OFR2 run on La2SnO (P4/nmm) (remark: doubtful: it includes the strain energy of another functional's geometry) finished: enthalpy of formation = -2.0 eV/atom
r²SCAN run on ScRuIn5 (P4/mmm) finished: enthalpy of formation = -0.3 eV/atom
RPA@r²SCAN run on PtPdGeSi (P4mm) finished: enthalpy of formation = -0.4 eV/atom
SevenNet-0 (machine-learned potential) run on CaLu3Se4 (Cmmm) finished: enthalpy of formation = -1.7 eV/atom
PET-OMat-S (machine-learned potential) run on Rb2InAsBr6 (R-3) finished: enthalpy of formation = -1.2 eV/atom
GGA-PBEsol run on HfWV2C4 (C2/m) finished: enthalpy of formation = -0.5 eV/atom
r²SCAN run on TiGeSe4O12 (P-1) finished: enthalpy of formation = -1.4 eV/atom
LAK run on InSiO3 (P-31m) finished: enthalpy of formation = -2.2 eV/atom